Calculated properties

With PBEsol, we obtain for the band of the antisymmetric C-H stretch of CH3 bonded to N (the higher in wavenumber of 2 such; 5 modes per cell) at the reacting site after the step O-H* + Mo(NMe2)4 → O-Mo(NMe2)3* + HNMe2 on α-cristobalite SiO2(101) with 4.9 single silanols per nm² (1.6 nm² cell) (remark: such values missed their lab check in r2SCAN+rVV10; the product may have lower forms) a harmonic wavenumber (intensity-weighted mean) of 3033 cm-1.